First-principles data

r2SCAN meta-GGA run on CaSnO2S (P4mm) finished: electronic permittivity = 4.45, ionic permittivity = 5.60, refractive index = 2.11, birefringence = 0.171, reflectance below the gap = 0.127, electronic polarisability = 10.9 Å³ per formula unit
r2SCAN and r2SCAN+rVV10 run on Tl2HgSiSe4 (I-42m) finished: electronic permittivity = 8.63, ionic permittivity = 16.2, refractive index = 2.94, birefringence = 0.192, reflectance below the gap = 0.242, electronic polarisability = 36.7 Å³ per formula unit
HSE06 hybrid DFT run on Ni(N2H5)2(SO4)2 (P-1) finished: electronic permittivity = 2.59, refractive index = 1.61, birefringence = 0.020, reflectance below the gap = 0.054, electronic polarisability = 17.1 Å³ per formula unit
HSE06 hybrid DFT run on K4MnBr6 (R-3c) finished: electronic permittivity = 2.80, refractive index = 1.67, birefringence = 0.004, reflectance below the gap = 0.063, electronic polarisability = 31.2 Å³ per formula unit
HSE06 hybrid DFT run on WMo3Se2S6 (P-6m2) finished: electronic permittivity = 11.4, refractive index = 3.38, birefringence = 1.414, reflectance below the gap = 0.295, electronic polarisability = 41.6 Å³ per formula unit
r2SCAN meta-GGA run on KLaP2S6 (P2_1/c) finished: electronic permittivity = 4.72, ionic permittivity = 4.16, refractive index = 2.17, birefringence = 0.199, reflectance below the gap = 0.137, electronic polarisability = 32.8 Å³ per formula unit
HSE06 hybrid DFT run on Mg2Mo3O8 (P63mc) finished: electronic permittivity = 6.24, refractive index = 2.50, birefringence = 0.950, reflectance below the gap = 0.183, electronic polarisability = 22.6 Å³ per formula unit
HSE06 hybrid DFT run on CuCrGeS4 (Imma) finished: electronic permittivity = 9.19, refractive index = 3.03, birefringence = 0.061, reflectance below the gap = 0.254, electronic polarisability = 21.4 Å³ per formula unit
r2SCAN and r2SCAN+rVV10 run on Zn(BF4)2 (C2/m) finished: electronic permittivity = 1.92, ionic permittivity = 4.11, refractive index = 1.39, birefringence = 0.068, reflectance below the gap = 0.026, electronic polarisability = 6.96 Å³ per formula unit
HSE06 hybrid DFT run on RbClO4 (Pnma) finished: electronic permittivity = 2.14, refractive index = 1.46, birefringence = 0.003, reflectance below the gap = 0.035, electronic polarisability = 6.58 Å³ per formula unit; vs measured: refractive index = 1.4701 (at 589 nm)
r2SCAN meta-GGA run on Ag2ZnSiS4 (Pc) finished: electronic permittivity = 5.82, ionic permittivity = 2.73, refractive index = 2.41, birefringence = 0.066, reflectance below the gap = 0.171, electronic polarisability = 24.5 Å³ per formula unit
r2SCAN meta-GGA run on Ca2BiNbO6 (Cmc2_1) finished: electronic permittivity = 3.80, ionic permittivity = 8.49, refractive index = 1.95, birefringence = 0.146, reflectance below the gap = 0.104, electronic polarisability = 17.7 Å³ per formula unit